crystal  symmetry  case  method  remark  result
unmodified iridium (111)  -  ordered monolayer of the carboxylic acid C12H25NO2 (R-COOH → RCOO* + ½ H2, R = 11-aminoundecyl)  BEEF-vdW on rev-vdW-DF2 geometries  not checked against measurements; a thicker slab probably binds a little more strongly; a small difference, which magnifies errors  reaction energy ΔE$_r$ per molecule inserted into the monolayer (from 3.93 to 4.49 molecules/nm², negative if downhill) -0.9 eV; reaction energy ΔE$_r$ per molecule inserted into the monolayer (from 4.49 to 5.24 molecules/nm², negative if downhill) 0.3 eV
cubic GaSb  F$\bar{4}$3m  Ga PKA, 4-fold coordinated by Sb, 144 atoms in the cell, 0 K, knock-on direction ≈3° from [110] and 38° from an outward bond vector, Ga atom 4.3 Å ahead and 0.2 Å off that line  r2SCAN molecular dynamics  -  greatest distance of the primary recoil atom from its original site for an initial kinetic energy of 6.91 eV 3.36 angstrom; greatest distance of the primary recoil atom from its original site for an initial kinetic energy of 7.57 eV 3.66 angstrom; greatest distance of the primary recoil atom from its original site for an initial kinetic energy of 8.29 eV 5.55 angstrom
Pt  Fm-3m  kink in the B step (close-packed, with a triangular microfacet) on the (111) surface, unreconstructed, from the vicinal (9 11 5) surface with kinks 6.9 Å apart and terraces 8.0 Å wide, mean over the Pt atoms with 9 neighbours within 3.32 Å  DFT-PBEsol  -  atomic shift from the bulk-truncated position perpendicular to the vicinal plane (positive toward the vacuum) 0.01 angstrom; average bond length change relative to bulk -0.8 %; occupied d-band center relative to the Fermi level -2.84 eV
monoclinic ZrO$_2$  P2$_1$/c  Ga$_{\mathrm{Zr}}$–C$_{\mathrm{O}}$ center, q = +1, 3-fold coordinated O site, host O–Zr bond lengths 2.05–2.16 Å  DFT-r2SCAN  -  average net Bader charge of 2 oxygen atoms at a distance of 2.0 Å from the defect centre -1.24 e; QTAIM charge of a single O atom 2.2 Å away from the defect centre -1.37 e; QTAIM charge of a single O atom 2.5 Å away from the defect centre -1.35 e; QTAIM charge of a single Zr atom 2.7 Å away from the defect centre 2.51 e; QTAIM charge of a single Zr atom 2.9 Å away from the defect centre 2.64 e; QTAIM charge of a single O atom 2.9 Å away from the defect centre -1.36 e
β-Si$_3$N$_4$(0001) with NH$_2$ and NH coverages of 6.0 and 6.0 nm⁻²  -  band of the N-H stretch of hydrogen-bonded NH2 bonded to Si (one mode per cell) at the reacting site before the step N-HfCl(NH2)2* + NH3 → N-Hf(NH2)3* + HCl (earlier: HfCl4 binds at N-H and loses Cl as HCl, then NH3 replaces the grafted group's Cl with NH2, releasing HCl (twice)), computational cell 1.5 nm² in area  r2SCAN+rVV10  such values missed their lab check in r2SCAN+rVV10; rough for a hydrogen-bonded group  anharmonic vibrational frequency in the Morse approximation 3081 cm^-1
polar orthorhombic (Pca21) ZrO$_2$ with Pr on 12.5% of the cation sites and compensating vacancies on 3.12% of the O sites  -  σ = 0, Zr$_{28}$Pr$_4$O$_{62}$ SQS (one configuration), monodomain, direction 1 = longest axis, direction 3 = +P defined from the fluorite structure  r2SCAN+rVV10  the polar phase is strongly distorted  clamped-ion contribution to the piezoelectric constant e33 0.41 C/m2; e33^int -0.59 C/m2; clamped-ion C33 424 GPa
single Ru adatom at a close-packed step on the Ag(100) surface  -  -  transition-state theory on RPBE with r2SCAN+rVV10's prefactor  the same calculation in r2SCAN+rVV10 missed its lab check on barriers; the adatom is metastable, as it's lower once it enters or rearranges the surface  hop frequency per pathway on the terrace at 25 °C 1.4 s⁻¹; hop frequency per pathway on the terrace at 100 °C 430 s⁻¹; hop frequency per pathway on the terrace at 250 °C 300000 s⁻¹; hop frequency per pathway on the terrace at 400 °C 1.2e+07 s⁻¹
Cl impurity in the coherent twin boundary (Σ3 [1$\bar{1}$0](111) symmetric tilt) of FCC Rh  -  substitutional solute on the Rh site, 3.2 atoms nm⁻²  LAK + Landauer transport  the same calculation in r2SCAN missed its lab check on pure metals' clean boundaries; may not be converged  segregation-induced change in GB specific resistance 0.195 fΩ m²; RA 0.262 fΩ m²; average reflection probability R 36.9 %; Landauer conductance per unit cross-sectional area 1.409 ×10¹⁵ S/m²
Ta2N  P-3m1  free-standing 0.58 nm diameter [2-1-10] nanowire, 6 atoms per repeat, as Ta4N2, 300 K, current along the wire  PBEsol on rescaled r2SCAN geometries  not checked against measurements  conductance in the ballistic limit 4.77 G₀; area-normalized ballistic conductance 1.43 ×10¹⁵ S/m²; specific ballistic conductance (G/A) divided by its bulk value 2.06; (σ/τ)/(σ/τ)_bulk at equal constant τ 1.88; majority-spin fraction of the ballistic conductance 52 %
wurtzite AlN  P6$_3$mc  Ta$_{\mathrm{Al}}$ defect, charge -1, spin 3/2, about Cs symmetry, nucleus: Al with 4 N at 1.85 to 1.92 Å, 2.93 Å from the atom with the most spin, mean of 2 alike  r2SCAN on HSE06 geometries  sensitive to the k-mesh  integrated spin magnetization in the atom's Voronoi volume 0.034 electrons
Ni  Fm-3m  I trapped at a vacancy, ferromagnetic, I next to 12 Ni  r2SCAN on rescaled RPBE geometries  not checked against measurements; the lowest interstitial has a host atom off its site, which may take a high barrier to reach; in the undisturbed crystal it would dissolve less, bind to vacancies more strongly and perhaps move faster; the small cell strains the interstitial, raising its energy; this functional tends to overestimate metals' moments  E$_b$ of interstitial I to the vacancy (no ZPE, E$_b$ > 0 for attraction) 6.27 eV; I–vacancy binding energy (relative to interstitial I, positive for attraction, including RPBE zero-point energy) 6.27 eV
intermediate in the aqueous cleavage of the Si-O bond of Si(C2H5)(CH3)2-OSiH3 (a cluster model of a silylated oxide or low-k film) by OH⁻  -  3 further explicit waters, etchant at 1 mol/L, associative path; at this point: adduct  B3LYP-D4/C-PCM  -  Si(central)–O(leaving) bond length 1.858 angstrom
rhenium diffusing through bulk molybdenum  -  -  DFT-PBEsol  the same calculation in r2SCAN missed its lab check  activation energy for diffusion (including any defect formation energy) 4.31 eV
near-interface C_O plus H in an a-HfO$_2$/a-In$_3$GaZn$_2$O$_8$ stack  -  0.5 Å into the a-In$_3$GaZn$_2$O$_8$ from interface 1  DFT-HSE06  one site in one model  integrated spin density in charge state -1 0.00 μB
monoclinic HfO$_2$  P2$_1$/c  H$_{\mathrm{i}}$–Nb$_{\mathrm{Hf}}$ center, charge +1, spin 1/2, about C1 symmetry, nucleus: Hf with 7 O at 2.04 to 2.24 Å, 3.41 Å from the atom with the most spin  DD-PBE0 on HSE06 geometries  hardly checked against measurements for such a metal; the isotropic part lacks core polarization  ¹⁷⁷Hf isotropic hyperfine parameter a$_{iso}$ 8.36 MHz; axial part (A∥ − A$_{iso}$)/2 of the ¹⁷⁷Hf hyperfine tensor 0.26 MHz
heavily calcium-doped GaN (P63mc, 6.25% of the gallium replaced, 2.7×10²¹ dopant atoms/cm³)  -  periodically repeated neutral dopants, lattice constants fixed at the undoped r2SCAN values, no SOC  HSE06 on r2SCAN geometries  not checked against measurements; the valence band edge is ill-defined  shift due to doping of the lowest-energy minority-spin level arising from the splitting of the valence band maximum (VBM) -0.093 eV; spectral weight of the lowest VBM-derived level (minority spin) 71 %; change in energy with doping of the next-to-lowest level split from the top of the valence band, for minority spin 0.819 eV; minority-spin spectral weight of the second-lowest level of the split valence band edge 21 %